With r²SCAN, we obtain for RuAsS in P21 a mean distance from the S site to its 4 nearest neighbours of 2.378 Å.